{"compound": "am-InGaZnO4", "system": "O atom (neighbours Ga at 1.87 Å (which has 4 O), In at 2.07 Å (5 O), In at 2.13 Å (4 O); 3.26 Å from the defect) at an O vacancy (charge 0; the missing O was bonded to 2 In and 1 Ga; nearest metals In at 1.9 Å, In at 1.9 Å, Ga at 3.0 Å, In at 3.1 Å and Ga at 3.5 Å)", "method": "HSE06 on r2SCAN geometries", "remark": "such values missed their lab check; a learned potential made the glass", "nuclear quadrupole coupling constant C_Q of ¹⁷O [MHz]": 4.34, "asymmetry ηQ of the quadrupole coupling tensor": 0.54}
{"compound": "amorphous In-Ga oxide (In:Ga = 3:1)", "system": "O atom (bonded to 2 In and 1 Ga; to 3 In and 1 Ga without the defect; 1.79 Å from the defect) at an O vacancy (charge +2; the missing O was bonded to 3 In; nearest metals In at 2.3 Å, In at 2.5 Å, In at 2.6 Å, In at 2.6 Å and Ga at 3.5 Å)", "method": "HSE06 on r2SCAN geometries", "remark": "such values missed their lab check; a learned potential made the glass", "nuclear quadrupole coupling constant C_Q of ¹⁷O [MHz]": 6.39}
{"compound": "a-InZnO (In:Zn = 1:3)", "system": "O atom (bonded to 1 In and 3 Zn at 1.97 to 2.26 Å), defect-free quenched configuration #1", "method": "LAK on r2SCAN geometries", "remark": "such values missed their lab check; a learned potential made the glass", "nuclear quadrupole coupling constant C_Q of ¹⁷O [MHz]": -3.12}